Formula  Symmetry  Functional  Mean atomic volume [Å^3/atom]
RbLiMgSe2  I-4m2  MACE-MPA-0+D3(BJ) (machine-learned potential)  25.5
LaNiZnGa  R3m  PBEsol  19.2